According to HSE06 ΔSCF on r²SCAN geometries, an In atom (neighbours O at 2.05, 2.05, 2.23 and 2.32 Å; H at 1.86 Å; nearest metal In at 3.14 Å; 1.86 Å from the defect) at an O vacancy holding two H (charge +2; as one H on metal and a hydroxyl; the missing O was bonded to 4 In; nearest metals In at 2.1 Å, In at 2.2 Å, In at 2.3 Å, In at 2.7 Å and In at 3.6 Å) in amorphous In-Ga-Zn-O (In:Ga:Zn = 4:1:1) (remark: not checked against measurements; a learned potential made the glass; includes a lasting rearrangement of the glass; without the cell's charged background, about 0.2 eV higher per unit of positive charge) has an In 3d chemical shift in binding energy, referenced to the average of all In sites in the defect-free film of 0.48 eV.
At the PBEsol level, Ni3 cluster adsorbed on the bare TiN(111) surface with Ti termination (lowest-lying isomer found, unreacted with the support) (remark: the same calculation in r2SCAN+rVV10 missed its lab check; the program warned about an electronic state; the slab's magnetism may be an artefact) shows a binding energy per atom relative to isolated adatoms (positive = bound) of 0.24 eV, a detachment energy of one atom to an isolated adatom of 0.48 eV, a formation energy per atom with respect to bulk metal of 0.02 eV and an E_b/n relative to isolated gas-phase atoms (positive = bound) of 5.43 eV.
At the r²SCAN+rVV10 level, Sb on Ge's site in free-standing monolayer GeS (puckered) (remark: such values missed their lab check) shows a (+1/0) level relative to the valence band maximum of 1.04 eV, a (+1/0) level's depth below the conduction band minimum of 0.95 eV, a (+1/0) charge transition level relative to the vacuum level of -4.30 eV, a (0/−1) level relative to the valence band maximum of 1.51 eV, a (0/−1) level's depth below the conduction band minimum of 0.47 eV and a (0/-1) charge transition level relative to the vacuum level of -3.83 eV.
According to optB88-vdW//r²SCAN+rVV10, the reaction Mo(CO)6 → Mo(CO)5* + CO* at a full inhibitor layer of ethanol (bound by EtOH → C2H5O* + ½ H2; 6.7 per nm²), less one molecule per cell, on W (110), bare (1.48 nm² of surface per supercell) (remark: not checked against measurements; other bonds change too; the inhibitors move aside, over an unknown barrier; the reference layer relaxed to a lower form) has an E(adsorbed products) − E(separated reactants) of -1.03 eV.
At the transition-state theory on rev-vdW-DF2//r²SCAN+rVV10 level, dichlorobis(cyclopentadienyl)hafnium adsorbed on a full inhibitor layer of acetylacetone (enol) (bound by Hacac + OH* → C5H7O2* + H2O; 3.3 per nm²) on OH-terminated amorphous HfO2 (6.7 OH nm⁻²) (1.19 nm² of surface per supercell) (remark: not checked against measurements; one patch of a glass that a learned potential made; with estimated vibrations) shows an Arrhenius activation energy for molecular desorption (250 °C) of 0.51 eV, a lg(k_des/s⁻¹), molecular desorption, T = 150 °C of 11.6 and a lg(k_des/s⁻¹), molecular desorption, T = 250 °C of 12.7.
According to RPBE + Boltzmann transport with electron-phonon scattering, Li2AuGa (space group #216) (remark: the same calculation in r2SCAN missed its lab check) has a ρ_ph(295 K) of 10.8 uOhm cm and an electron mean free path at 295 K, ρλ/ρ_ph of 8.82 nm.
At the r²SCAN+rVV10 level, t-phase (P42/nmc) HfO2 with Al and Ti dopants on 6.25% and 3.12% of the cation sites and compensating vacancies on 1.56% of the O sublattice (zero stress, one Hf29Al2TiO63 special quasirandom structure (SQS)) (remark: not checked against measurements; the tetragonal cell is distorted, and is tetragonal only on average) shows a one third of the trace of the optical dielectric tensor of 4.66.
At the HSE06 level, tetragonal (P42/nmc) Hf0.5Zr0.5O2 with Er on 12.5% of the cation sites and compensating vacancies on 3.12% of the O sites (stress-free, one quasi-random Hf14Zr14Er4O62 cell) (remark: the same calculation in r2SCAN+rVV10 missed its lab check; the tetragonal cell is distorted, and is tetragonal only on average) shows a one third of the trace of the static dielectric tensor at fixed strain of 31.6, a smallest eigenvalue of the static ε_r tensor at zero strain change of 24.7, an intermediate principal value of the clamped static dielectric tensor of 34.1 and a largest principal static dielectric constant at fixed strain of 36.1.
According to LAK on r²SCAN geometries, an O atom (bonded to 2 In, 1 Ga and 1 Zn; 3.49 Å from the defect) at an O vacancy (charge 0; the missing O was bonded to 1 Ga and 3 Zn; nearest metals Ga at 1.6 Å, Zn at 1.8 Å, Zn at 1.8 Å, Zn at 3.1 Å and Ga at 3.4 Å) in melt-quenched amorphous InGaZnO4 (quench rate 3 K/ps) (remark: such values missed their lab check; a learned potential made the glass; the sign means little, as η is near 1) has a ¹⁷O quadrupolar coupling constant C_Q of 2.14 MHz.
At the r²SCAN+rVV10//rev-vdW-DF2 level, CO2(ads) → CO(ads) + O(ads) on RhAl(110) with mixed Al/Rh termination (remark: the same calculation in rev-vdW-DF2 missed its lab check) shows an activation energy from the adsorbed reactant of 0.39 eV and an energy of the activated complex relative to the reactant in the gas phase of -0.15 eV.
At the LAK + Boltzmann transport with a constant mean free path level, BaRh2P2 (space group I4/mmm) (r2SCAN structure) (remark: the same calculation in r2SCAN missed its lab check; a component's sign depends on the scattering that is assumed) shows an ordinary Hall effect (OHE) coefficient in a weak a-axis magnetic field at 295 K (negative for electrons) of -1.72 ×10⁻¹⁰ m³/C, a R_H (ordinary, B → 0, B ∥ c, T = 295 K, negative if electron-like) of -0.982 ×10⁻¹⁰ m³/C and a directionally averaged low-field Hall coefficient R_0 at T = 295 K of -1.47 ×10⁻¹⁰ m³/C.
At the DD-PBE0 on r²SCAN geometries level, an extra Tl atom in organosilicate glass (SiCOH) with CH2 as a quarter of its bridges (charge +1, mean over cells) (remark: not checked against measurements; the glass is a bond-switching model) shows a diffusion barrier for 10 Å of travel starting at the global-minimum site of 1.01 eV.